{"formula": "monoclinic ordered Sn0.375Si0.625", "sg": "Pm, no. 6", "case": "neutral missing Si atom (site 5 of 5), 32-atom simulation cell", "xc": "DFT (PBEsol)", "computed E_LUMO − E_HOMO [eV]": 0.000}
{"formula": "CuAu-ordered Ga2AsSb", "sg": "P-4m2", "case": "neutral As-on-Ga antisite, 32-atom cell", "xc": "DFT (r2SCAN)", "computed E_LUMO − E_HOMO [eV]": 0.000}
{"formula": "trigonal MgZnMo2N4", "sg": "P-3m1, no. 164", "case": "neutral missing Mo atom, 32-atom simulation cell", "xc": "hybrid DFT (HSE06)", "remark": "doubtful: the moment doesn't fit the electron count, so bands are partly filled on this k-mesh", "computed E_LUMO − E_HOMO [eV]": 0.000, "net spin magnetisation per cell [μB]": 0.500, "largest local magnetic moment (spin contribution) [μB]": 0.122}
{"formula": "LiVSe2", "sg": "R3m", "case": "Fe substituting for V, 1 in 7", "xc": "DFT (PBEsol)", "computed E_LUMO − E_HOMO [eV]": 0.000}
{"formula": "tetragonal Mg4Zn3O7", "sg": "I4/mmm, no. 139", "case": "Zn-site Ag (site 2 of 2), 6.67% Ag substitution", "xc": "HISS", "computed E_LUMO − E_HOMO [eV]": 2.474, "net spin magnetisation per cell [μB]": 1, "largest local magnetic moment (spin contribution) [μB]": 0.569}
{"formula": "Ca2LaRuO6", "sg": "Pc", "case": "Cl substituting for O (site 4 of 6), 1 in 24", "xc": "HSE12s", "remark": "not the ground state", "computed E_LUMO − E_HOMO [eV]": 1.653, "net spin magnetisation per cell [μB]": 11, "largest local magnetic moment (spin contribution) [μB]": 1.990}
{"formula": "tetragonal Cs2MnF5", "sg": "P4/mmm, no. 123", "xc": "hybrid DFT (HSE06)", "remark": "not the ground state", "computed E_LUMO − E_HOMO [eV]": 3.214, "largest local magnetic moment (spin contribution) [μB]": 3.768}
{"formula": "BaOsTeO6", "sg": "P312", "xc": "hybrid DFT (HSE06)", "computed E_LUMO − E_HOMO [eV]": 1.461, "largest local magnetic moment (spin contribution) [μB]": 1.581}
{"formula": "orthorhombic Si6CGe5", "sg": "C222, no. 21", "case": "Si-site Al (next to 1 C), substitution level 1/12", "xc": "hybrid DFT (HSE06)", "computed E_LUMO − E_HOMO [eV]": 0.000}
{"formula": "monoclinic ordered In0.875Ga0.125Te", "sg": "C2, no. 5", "case": "In-site Cd (site 5 of 5), substitution level 1/14", "xc": "hybrid DFT (HSE06)", "computed E_LUMO − E_HOMO [eV]": 0.000}
{"formula": "orthorhombic UH2O4", "sg": "Cmce, no. 64", "case": "U-site Np, substitution level 1/8", "xc": "DFT (r2SCAN)", "computed E_LUMO − E_HOMO [eV]": 1.190}
{"formula": "triclinic ordered ZnS0.125Se0.875", "sg": "P1, no. 1", "case": "Zn-site Fe (site 3 of 6), substitution level 1/24", "xc": "DFT-LDA", "computed E_LUMO − E_HOMO [eV]": 0.000}
{"formula": "cubic platinum dinitride", "sg": "Pa-3, no. 205", "case": "Pt-site Cl, substitution level 1/8", "xc": "WC", "computed E_LUMO − E_HOMO [eV]": 0.000}
{"formula": "AgNb3O8", "sg": "Cm", "case": "P substituting for O (site 7 of 8), 1 in 24", "xc": "DD-r²SCANH", "computed E_LUMO − E_HOMO [eV]": 1.780, "net spin magnetisation per cell [μB]": 1, "largest local magnetic moment (spin contribution) [μB]": 0.281}
{"formula": "In3Ga3As4Sb2", "sg": "Pm", "case": "Te substituting for As (site 4 of 4), 1 in 8", "xc": "DFT (PBEsol)", "computed E_LUMO − E_HOMO [eV]": 0.000}
{"formula": "monoclinic In2Ga3P3Sb2", "sg": "Cm, no. 8", "case": "neutral antisite Sb on the Ga sublattice (next to 4 P), 30-atom simulation cell", "xc": "mBEEF", "computed E_LUMO − E_HOMO [eV]": 0.000}